First-principles data

orthorhombic Ag3SiSe4 in Pmn2_1; r2SCAN+rVV10; average net Bader charge per Ag atom: 0.35 e; average net Bader charge per Si atom: 2.19 e; average net Bader charge per Se atom: -0.81 e
orthorhombic La2Au3Al in Pmm2; r2SCAN; resistivity–mean free path product along the worst axis: 25.3 ×10⁻¹⁶ Ω m²
tetragonal Pd4CuAs2 in P4/mmm; r2SCAN; Pd–As nearest-neighbor distance: 2.54 Å; Pd–Cu nearest-neighbor distance: 2.68 Å
trigonal Ce2PbAt2 in P-3m1; r2SCAN+rVV10; formation energy per atom: -1.10 eV/atom
KCu2UBr8 in P-1; HSE06; computed energy gap: 0.14 eV
tetragonal Hf2TiPd2Al5 in P4/mbm; r2SCAN; Al 3p orbital occupancy per atom: 2.3; mean energy of the filled aluminum 3p states measured from the Fermi level: -3.65 eV
rhombohedral CaRhF6 in R-3; r2SCAN; V/N: 14.6 A^3/atom
triclinic BaSrYNbO6 in P-1; r2SCAN shifted to the HSE06 gap; real part of the refractive index at 589 nm with the electric field 37° off the b axis: 2.07; refractive index at 589 nm at 12° to the c axis: 2.07; n (λ = 589 nm, E at 35° to a): 2.09
tetragonal LaPd2PtP in P4/nmm; r2SCAN; La 5d PDOS at EF (states/eV/La atom): 0.40; La 4f PDOS at EF (states/eV/La atom): 0.044; Pd 4d PDOS at EF (states/eV/Pd atom): 0.30; Pt 5d PDOS at EF (states/eV/Pt atom): 0.19; P 3p PDOS at EF (states/eV/P atom): 0.34
YNi5P3 in Cmcm; r2SCAN; principal EFG component Vzz at the Y site: 0.95 ×10²¹ V/m²; quadrupole asymmetry parameter for yttrium: 0.37
orthorhombic Sc2GeAs in Cmcm; r2SCAN; principal EFG component Vzz at the Ge site: -10.8 ×10²¹ V/m²; quadrupole asymmetry parameter for germanium: 0.36; absolute value of the nuclear quadrupole coupling constant of germanium: 51.0 MHz; Ge NQR frequency ν_NQR (highest line): 8.41 MHz; principal EFG component Vzz at the As site: -3.57 ×10²¹ V/m²; quadrupole asymmetry parameter for arsenic: 0.06
orthorhombic Ca6Zn5Sn in Immm; r2SCAN; density of states at the Fermi energy including spin-orbit interaction: 0.51 per eV per atom
monoclinic Pd8AlGe2 in C2/m; r2SCAN; bare intraband plasma frequency ħω_p: 4.80 eV; minimum principal-axis bare plasma energy ħω_p,min: 4.27 eV; plasmonic FOM (−Re ε/Im ε) at 633 nm: 0.20; absorptance averaged over the solar spectrum in the opaque limit: 38 %; luminous transmittance T_lum for a 10 nm thin film: 27 %; width of the hyperbolic region: 0.00 eV
trigonal La14Ru3Pt6 in P3m1; r2SCAN; formation energy per atom: -0.79 eV/atom
tetragonal AgPdTe in P4/nmm; r2SCAN; mean Ag Bader volume: 19.1 Å³; mean Pd Bader volume: 16.6 Å³; mean Te Bader volume: 26.2 Å³
tetragonal MgSnO3 in I4/mcm; r2SCAN; calculated density: 5.38 g/cm3